DFT results

Formula, Symmetry, System, Functional, Remark, Seebeck coefficient at 900 K and a carrier concentration of 1e+18 cm⁻³ [uV/K], Seebeck coefficient at 900 K and a carrier concentration of 1e+19 cm⁻³ [uV/K], Seebeck coefficient at 900 K and a carrier concentration of 1e+20 cm⁻³ [uV/K], Seebeck coefficient at 900 K and a carrier concentration of 1e+21 cm⁻³ [uV/K]
strontium magnesium molybdate (Sr2MgMoO6), "I4/m, No. 87", holes, r²SCAN + spin-orbit coupling, -, 849, 650, 452, 255
MgZn2P2, "P-3m1, No. 164", conduction electrons, r²SCAN + spin-orbit coupling, "The undoped crystal's own electrons and holes change the coefficient by 10 μV/K or more up to 10¹⁸ per cm³ at 900 K, and the second set's often at heavier doping and lower temperature too. Those values hang on the gap, and on giving electrons and holes the same relaxation time. r2SCAN usually makes a gap too narrow. HSE06 gives these bands a gap of 1.22 eV", -557, -450, -261, -106
CuScS2, P3m1, holes, r²SCAN + spin-orbit coupling, "The undoped crystal's own electrons and holes change the coefficient by 10 μV/K or more up to 10¹⁸ per cm³ at 900 K, and the second set's often at heavier doping and lower temperature too. Those values hang on the gap, and on giving electrons and holes the same relaxation time. r2SCAN usually makes a gap too narrow. HSE06 gives these bands a gap of 1.89 eV", 556, 530, 337, 157
K2NiAs2, "Cmcm, No. 63", conduction electrons, r²SCAN + spin-orbit coupling, "The undoped crystal's own electrons and holes change the coefficient by 10 μV/K or more up to 10¹⁸ per cm³ at 300 K, up to 10¹⁹ at 600 K and up to 10²⁰ at 900 K, and the second set's often at heavier doping and lower temperature too. Those values hang on the gap, and on giving electrons and holes the same relaxation time. r2SCAN usually makes a gap too narrow. HSE06 gives these bands a gap of 1.41 eV", -155, -168, -233, -143
SrTa2O3(PO4)2, R-3m, holes, r²SCAN + spin-orbit coupling, -, 823, 625, 426, 228
Ge3As2Se6, "R-3m, No. 166", holes, r²SCAN + spin-orbit coupling, "The undoped crystal's own electrons and holes change the coefficient by 10 μV/K or more up to 10¹⁹ per cm³ at 600 K and up to 10²⁰ at 900 K, and the second set's often at heavier doping and lower temperature too. Those values hang on the gap, and on giving electrons and holes the same relaxation time. r2SCAN usually makes a gap too narrow. HSE06 gives these bands a gap of 0.54 eV", 31, 102, 243, 115
Ca3Ti2O7, "I4/mmm, No. 139", holes, r²SCAN + spin-orbit coupling, -, 792, 594, 398, 216
ZrNiSi, "Pnma, No. 62", holes, HSE06 + spin-orbit coupling, -, -40, -39, -31, 38